Computed values

| crystal | symmetry | functional | average volume per atom [Å3/atom] |
|---|---|---|---|
| Ca2AgGa3 | Fmmm | DFT (r2SCAN) | 21.9 |